At the PET-MAD-S 1.6+D3(BJ) (machine-learned potential) level, MoTeSe (#12) shows a lowest Γ-point phonon frequency excluding acoustic modes (imaginary reported as negative) of 19.73 cm^-1.

At the MACE-MPA-0 (machine-learned potential) level, AgSnTeSe (#160) shows a lowest Γ-point phonon frequency excluding acoustic modes (imaginary reported as negative) of 67.88 cm^-1.

According to PET-OMAD-S (machine-learned potential), HfTiN2 (#129) has a lowest Γ-point phonon frequency excluding acoustic modes (imaginary reported as negative) of 110.8 cm^-1.

At the DFT (PBE) level, Fe2CoAu (#47) shows a lowest Γ-point phonon frequency excluding acoustic modes (imaginary reported as negative) of 110.2 cm^-1.

According to PBEsol+D3, AgBiPCl (#160) has a lowest Γ-point phonon frequency excluding acoustic modes (imaginary reported as negative) of 70.06 cm^-1.

According to PET-OMat-S+D3(BJ) (machine-learned potential), InSbSTe2 (R3m) has a lowest Γ-point phonon frequency excluding acoustic modes (imaginary reported as negative) of 47.83 cm^-1.

According to DFT (PBEsol), InGa2P2As (Imm2) has a lowest Γ-point phonon frequency excluding acoustic modes (imaginary reported as negative) of 61.11 cm^-1.

At the MACE-MPA-0+D3(BJ) (machine-learned potential) level, In5P4As (#119) shows a lowest Γ-point phonon frequency excluding acoustic modes (imaginary reported as negative) of 49.14 cm^-1.

At the PET-OMat-S (machine-learned potential) level, Li2MnCoAs2 (#115) shows a lowest Γ-point phonon frequency excluding acoustic modes (imaginary reported as negative) of 118.4 cm^-1.

According to PET-OMAD-S+D3(BJ) (machine-learned potential), a freestanding sheet of Bi2Te2S (#166) (1 layer) has a lowest Γ-point phonon frequency excluding acoustic modes (imaginary reported as negative) of 39.04 cm^-1.

At the PET-MAD-S 1.6 (machine-learned potential) level, TiSiC2 (#156) shows a lowest Γ-point phonon frequency excluding acoustic modes (imaginary reported as negative) of 236.2 cm^-1.

At the DFT (PBEsol) level, CdSnPAs (#160) shows a lowest Γ-point phonon frequency excluding acoustic modes (imaginary reported as negative) of 41.18 cm^-1.